First-principles data

Task: estimate the r2SCAN on HSE06 geometries result for a complex of an Al substitutional on Si and a Cl substitutional on C in 4H-CSi (4H polytype, charge -1, spin 1/2, on the hexagonal site of C and the quasi-cubic site of Si, about C1 symmetry, nucleus: Cl with 2 Si at 2.17 to 2.47 Å and 1 Al at 2.25 Å, part of the defect, 2.47 Å from the atom with the most spin) (remark: the isotropic part lacks core polarization; in a test radical the isotropic part was over 25% off the all-electron value).
Answer: isotropic hyperfine parameter A_iso of chlorine-35 38.4 MHz and anisotropic HFCC b for ³⁵Cl (A∥ = a_iso + 2b) 2.14 MHz